{"compound": "Ba6Cl2O12PtRu2", "space_group": "P-3m1, No. 164", "method": "r²SCAN", "compression modulus [GPa]": 59}
{"compound": "AgBi3O10P2", "space_group": "P1, No. 1", "method": "r²SCAN", "compression modulus [GPa]": 60}
{"compound": "AlCrIrO6", "space_group": "P42nm", "method": "r2SCAN+U", "compression modulus [GPa]": 242}
{"compound": "La2Ni5C3", "space_group": "P4/mbm", "method": "r²SCAN", "compression modulus [GPa]": 151}
{"compound": "Fe2NiRh5", "space_group": "I4/mmm, No. 139", "method": "r²SCAN", "compression modulus [GPa]": 228}
{"compound": "GeTiZr", "space_group": "I4/mmm, No. 139", "method": "r²SCAN", "compression modulus [GPa]": 132}
{"compound": "AlRu2Sc", "space_group": "P4/mmm, No. 123", "method": "r²SCAN", "compression modulus [GPa]": 182}
{"compound": "AlAu2Sr2", "space_group": "C2/m, No. 12", "method": "r²SCAN", "compression modulus [GPa]": 42}